DFT results

compound & system & theory & remark & result \\
\hline
Mo(N(CH3)2)4 adsorbed on Mo(110) precovered with 1.7 N(CH3)2 per nm² & 1.75 nm² cell & rev-vdW-DF2 & - & shortest bond from adsorbate Mo to surface Mo 2.52 Å; shortest bond from adsorbate N to surface Mo 2.17 Å; longest Mo-N bond length within the adsorbate 2.37 Å; longest C-N bond length within the adsorbate 1.48 Å \\
Mo(HBr)(NH2)Br2 adsorbed on the Mo/N-terminated (001) surface of β-Mo2N & - & rev-vdW-DF2 & some starts fell apart, so it may be short-lived & shortest bond from adsorbate Mo to surface Mo 2.42 Å; shortest bond from adsorbate Br to surface Mo 2.65 Å; shortest bond from adsorbate N to surface Mo 2.11 Å; longest Mo-Br bond length within the adsorbate 2.66 Å; Br-H bond length within the adsorbate 1.50 Å; Mo-N bond length within the adsorbate 2.20 Å \\